Simulation summary

crystal, symmetry, case, functional, remark, electron effective mass [m_e]
ordered Hf0.5Ti0.5O2, Pmc2_1, "+1.5% biaxial strain parallel to (100), zero out-of-plane strain", AM05, -, 1.24
K4CdP2, R-3m, -, DFT-PBEsol, -, 0.26
delafossite AgTaN2, -, "(0001) biaxial strain, ε = +2%", DFT (r2SCAN), -, 0.40
TiSiC2, P3m1, +3% biaxial strain in the (0001) plane, DFT (r2SCAN), doubtful, 0.90
ZnHfO3, R3c, -, DFT-PBEsol, -, 0.40
RbBe2BO3F2, R32, at the lattice parameters of KBe2BO3F2, DFT-PBEsol, -, 0.54
SnWO5, Pmn21, -2.4% uniaxial strain along [001], DFT-PBEsol, -, 0.69
YInN2, R-3m, -, WC, -, 0.16